$\mathrm{Y_{Hf}}$–$\mathrm{Cu_{i}}$ in monoclinic HfO$_2$ [P2$_1$/c] (charge +1, spin 1/2, about C1 symmetry, nucleus: Y with 7 O at 2.16 to 2.34 Å, part of the defect, 3.0 Å from the atom with the most spin) was studied in HSE06 hybrid DFT (remark: hardly checked against measurements for such a metal; the isotropic part lacks core polarization), where its principal ⁸⁹Y hyperfine value (smallest in size) equals 1.04 MHz, its principal ⁸⁹Y hyperfine value (middle in size) equals 1.09 MHz and its principal ⁸⁹Y hyperfine value (largest in size) equals 1.21 MHz. Within HSE06 hybrid DFT, $\mathrm{Ni_{Y}}$ in cubic O$_3$Y$_2$ (charge -1, spin 1, on the Y site with 6 O at a mean 2.28 Å, about S6 symmetry, nucleus: Y with 6 O at 2.22 to 2.36 Å, 3.97 Å from the atom with the most spin, mean of 6 alike) (remark: hardly checked against measurements for such a metal; the isotropic part lacks core polarization) is found to have a principal ⁸⁹Y hyperfine value (smallest in size) of -0.25 MHz, a principal ⁸⁹Y hyperfine value (middle in size) of -0.36 MHz and a principal ⁸⁹Y hyperfine value (largest in size) of -0.55 MHz.